optB88-vdW gives Sr2PdAuZn2 [#26] (remark: doubtful: it includes the strain energy of another functional's geometry) a formation energy of -0.66 eV atom⁻¹.
r2SCAN+SOC predicts that La on the Sc site (site 2 of 5) in Mg3Sc12Zr [#123] (substitution level 1/24) (remark: doubtful: it includes the strain energy of another functional's geometry) has an energy of substitution of 0.40 eV.
ωB97X predicts that Ni substituting for Rh in NaRhSe2 [R-3m] (1 in 7) has a theoretical largest energy gap near the Fermi level of 2.150 eV, a theoretical ε(lowest unoccupied) − ε(highest occupied) of 0.000 eV, a net μ_spin per cell of 1 μB and a maximum local spin moment of 1.251 μB.
PET-OMat-S (machine-learned potential) predicts that Sn3GeS6SeTe [#8] has a Voigt–Reuss–Hill shear modulus of 23.13 GPa, a Hill-averaged Young's modulus of 57.65 GPa, a highest Γ-point phonon frequency of the simulation cell of 299.3 cm⁻¹, a ΔE_mix vs. R3m Sn4S6SeTe and R3m Ge4S6SeTe of 7.841 meV/atom, a Poisson's ratio (Voigt–Reuss–Hill average) of 0.246 and a longitudinal wave speed cL in a polycrystal of 3.864 km s⁻¹.
HSE06 gives neutral W on the Ti site (12-fold site) in Ti4WIn3 [#123] (32-site supercell, all Δμ = 0 relative to the elemental phases) (remark: doubtful: it includes the strain energy of another functional's geometry) an energy of formation of 2.15 eV.
r2SCAN+rVV10 predicts that ZrCr6Ge6(10-11) surface [#191] (11.5 Å slab) has a theoretical bandgap energy of 0.00 eV.
r2SCAN gives Sc on the Ti site in B2 TiCo [#221] (substitution level 1/16) an energy of substitution of 0.22 eV.
r2SCAN+rVV10 predicts that double perovskite La2FeCoO6(11-20) surface [#148] (10.9 Å slab) has a magnetic moment of 0.60 Bohr magnetons per atom.